Compound & Space group & System & Functional & Remark & Result \\
\hline
Ru$_2$MoTi & P4/mmm & -1.6% biaxial strain in the (100) plane & r2SCAN & doubtful: the average over energy may be far from the value at the Fermi level itself, and can even change the other way & DOS within ~0.2 eV of E$_F$ 0.696 states/eV per atom \\
Mn$_2$CaP$_2$ & P$\bar{3}$m1 & - & N12 & - & DOS within ~0.2 eV of E$_F$ 0.813 states/eV per atom; spin polarization near E$_F$ -12.70 %; highest spin magnetic moment among all atomic sites 1.419 μB \\
TiNi2Pt & P4/mmm & -1.5% biaxial strain in the (001) plane & N12 & doubtful: the average over energy may be far from the value at the Fermi level itself, and can even change the other way & DOS within ~0.2 eV of E$_F$ 0.379 states/eV per atom \\
MnCoB2 & Pmc21 & - & PBEsol & doubtful: the average over energy may be far from the value at the Fermi level itself, and can even change the other way & DOS within ~0.2 eV of E$_F$ 0.632 states/eV per atom \\
W$_3$MoPb$_6$O$_{18}$ & R3 & - & PBEsol & - & V/N 15.6 Å³/atom \\
In$_6$IrO$_{12}$ & R$\bar{3}$ & -0.5% uniaxial strain along [0001] & N12 & - & energy difference ΔE with respect to the unstrained lattice 0.227 meV atom⁻¹; uniaxial stress σ (positive in tension) -0.948 GPa \\
SnGe$_4$Si$_7$ & P3m1 & - & PBEsol & - & V/N 22.0 Å³/atom \\
In2Al3N5 & C2/m & - & GLLB-SC & - & m$_e$* 0.25 mₑ \\
mu-Co$_7$Nb$_6$ & R$\bar{3}$m & +2% uniaxial strain along [0001] & PET-OMat-S (machine-learned potential) & - & V/N 13.9 Å³/atom \\
ZrTh$_2$O$_6$ & P$\bar{3}$m1 & - & HSE06 & - & computed E$_{gap}$ 5.60 eV \\
ZnPb$_2$S$_2$Se & Cmc2$_1$ & on the lattice of Cd2ZnS2Se & r²SCANh & - & computed E$_{gap}$ 1.57 eV \\
Bi$_3$Se$_4$ & R$\bar{3}$m & -1% biaxial strain in the (0001) plane & GFN1-xTB (tight binding) & doubtful: it relaxed to a cell whose proportions differ from the given one's by over 8% & energy difference ΔE with respect to the unstrained lattice 1.453 meV atom⁻¹; mean in-plane stress (negative in compression) -0.755 GPa \\
Pt$_4$TaLa$_2$Si$_3$ & P$\bar{4}$m2 & on the lattice of Ca2TaPt4Si3 & r2SCAN & - & mean distance to the closest neighbouring atom 2.608 angstrom; mean distance between the lanthanum site and the 16 closest atoms 3.258 angstrom \\
NiCoIr$_2$Si$_2$ & P3m1 & - & r²SCAN-L & doubtful: it includes the strain energy of another functional's geometry & E$_{form}$ -0.32 eV/atom \\
Cs2NaVClF5 & I4mm & spins ferromagnetic & HSEsol & - & computed E$_{gap}$ 3.42 eV \\
SrSb2 & P21/m & - & PBEsol & - & DOS within ~0.4 eV of E$_F$ 0.295 states/eV per atom \\